Computed values

CsRb2CdF5 (space group Immm), (100)-plane biaxial strain: -1.5% by GGA-PBEsol → strain energy 2.824 meV atom⁻¹, avg. in-plane stress (+ = tension) -1.219 GPa
chalcopyrite-type CuPN2, (100)-plane biaxial strain: +1.6% by vdW-DF-cx → strain energy 4.598 meV atom⁻¹, avg. in-plane stress (+ = tension) 4.663 GPa
Zn2SiO4-V (space group Imma), (001)-plane biaxial strain: +1.5% by rigid-ion Morse (force field) → strain energy 4.036 meV atom⁻¹, avg. in-plane stress (+ = tension) 4.364 GPa
Cu2CdGeSe2Te2 (space group Fmm2), -1.6% uniaxial strain along [100] by PET-OMat-S (machine-learned potential) → strain energy 1.199 meV atom⁻¹, uniaxial stress (tension positive) -0.871 GPa
Bi3As5Te6 (space group Pm), (001)-plane biaxial strain: +2% by MACE-MPA-0+D3(BJ) (machine-learned potential) → strain energy 3.737 meV atom⁻¹, avg. in-plane stress (+ = tension) 1.067 GPa
phi-AgIn2 (space group I4/mcm), +0.75% [001] uniaxial strain by PET-MAD-S 1.6 (machine-learned potential) → strain energy 0.212 meV atom⁻¹, uniaxial stress (tension positive) 0.397 GPa
TiW2Al5 (space group P4/mmm), uniaxial strain ∥ [110]: +1%, transverse dimensions constant by MACE-MPA-0 (machine-learned potential) → strain energy 1.383 meV atom⁻¹, uniaxial stress (tension positive) 2.922 GPa
BaTi2O5 (space group Pnma), (100)-plane biaxial strain: +0.75% by rigid-ion Morse (force field) → strain energy 0.876 meV atom⁻¹, avg. in-plane stress (+ = tension) 1.347 GPa